Simulation summary

r2SCAN+rVV10 run on NaInS₂(101̄4) on CoAsS(010) finished: W_sep = 0.871 J/m^2, shortest film–substrate distance = 2.48 Å, interface dipole = -0.888 eV
r2SCAN+rVV10 run on Ba₄Ta₂O₉(0001) on K₃Bi(0001) finished: W_sep = 1.00 J/m^2, shortest film–substrate distance = 2.64 Å, interface dipole = -0.584 eV
r2SCAN+rVV10 run on P63/mmc Sm(0001) on I4/mcm Ni2B(110) finished: W_sep = 4.05 J/m^2, shortest film–substrate distance = 2.56 Å, work function of Sm minus that of Ni₂B = -1.35 eV
r2SCAN+rVV10 run on ThO₂(111) on hexagonal CdS(101̄0) finished: W_sep = 0.976 J/m^2, shortest film–substrate distance = 2.23 Å, interface dipole = -1.22 eV
r2SCAN+rVV10 run on I4/mmm La2BiO2(101) on R-3m RbLaO2(10-14) (remark: this method failed a lab check: work of separation) finished: W_sep = 0.787 J/m^2
r2SCAN+rVV10 run on CuAu₃(110) on ZnGa₂O₄(110), fit 2 (remark: this method failed a lab check: work of separation) finished: W_sep = 1.35 J/m^2
r2SCAN+rVV10 run on SrO(100) on Ca₃BN₃(110) finished: W_sep = 0.941 J/m^2, shortest film–substrate distance = 2.52 Å, interface dipole = -0.953 eV
r2SCAN+rVV10 run on CoSi₂(111) on Fe(110) finished: W_sep = 3.99 J/m^2, shortest film–substrate distance = 2.22 Å, work function of CoSi₂ minus that of Fe = 0.148 eV
r2SCAN+rVV10 run on Au(111) on CaGa₄O₇(110) (remark: this method failed a lab check: work of separation) finished: W_sep = 1.09 J/m^2
r2SCAN+rVV10 run on CuGaS₂(110) on Cu₂SiS₃(010) finished: W_sep = 1.39 J/m^2, shortest film–substrate distance = 2.20 Å, interface dipole = -0.436 eV
r2SCAN+rVV10 run on K₂SiF₆(111) on Si(110), fit 2 finished: W_sep = 0.140 J/m^2, shortest film–substrate distance = 3.25 Å, interface dipole = -0.576 eV
r2SCAN+rVV10 run on Al(111) on BiSe₂(100) (remark: this method failed a lab check: work of separation) finished: W_sep = 1.05 J/m^2
r2SCAN+rVV10 run on FeP₂(010) on hexagonal MoTe₂(0001) finished: W_sep = 0.335 J/m^2, shortest film–substrate distance = 3.35 Å, interface dipole = 0.409 eV
r2SCAN+rVV10 run on CdTe(110) on AlF₃(011̄2) finished: W_sep = 0.395 J/m^2, shortest film–substrate distance = 2.29 Å, interface dipole = -1.21 eV
r2SCAN+rVV10 run on SnSe(111) (Cmcm) on ScPdSb(110) finished: W_sep = 1.10 J/m^2, shortest film–substrate distance = 2.66 Å, interface dipole = 0.125 eV
r2SCAN+rVV10 run on Cr(100) on LiBr(100) (remark: this method failed a lab check: work of separation) finished: W_sep = 0.472 J/m^2